DFT results

| crystal | space group | case | theory | density of states within about 0.2 eV of the Fermi level [states/eV per atom] |
|---|---|---|---|---|
| Ba6Au2Al | Fmmm | (100) surface, 11.4 Å film | r2SCAN meta-GGA | 0.922 |